compound  system  method  bond length C-P (at the defect) [Å]
beta-Si₃N₄  substitutional C on the N site complexed with substitutional P on the Si site, charge 0, C1 symmetry  RPBE at r2SCAN's lattice  1.664